compound, symmetry, case, functional, remark, result
AlBAs2, R3m, -2% uniaxial strain along [1-100], GGA-PBEsol, doubtful: the gap is so narrow that the bands may be crossed or inverted, theoretical min. direct gap 0.483 eV
Sn4SSeTe2, R3m, "+3.6% biaxial strain in the (11-20) plane, other dimensions held", HSE, "doubtful: the cells may differ in a second way, such as a distortion that only some of them made, so their differences needn't come from the stated change", theoretical min. direct gap 0.667 eV
In2Ga3P4Sb, R3m, -0.8% biaxial strain in the (0001) plane, PBE0, -, "theoretical min. direct gap 1.006 eV; ΔE vs. the undeformed cell 1.566 meV/atom; average in-plane normal stress (+ tensile, − compressive) -1.303 GPa"
SiTe2 (silicon ditelluride), Ibam, -, HSE06+D3(BJ), -, theoretical min. direct gap 0.963 eV
ScGaAlN3, Imm2, at 5 GPa, DD-r2SCANH, -, theoretical min. direct gap 3.657 eV
Na2YBiTe3Se, Pm, -1% biaxial strain in the (010) plane, HSE, -, theoretical min. direct gap 2.266 eV
Ga2In2AlN5, R-3m, on the lattice of Sc2In2AlN5, WC, -, theoretical min. direct gap 0.856 eV
FrK2I2Br, Cm, on the lattice of FrRb2I2Br, GGA-PBEsol, -, theoretical min. direct gap 3.515 eV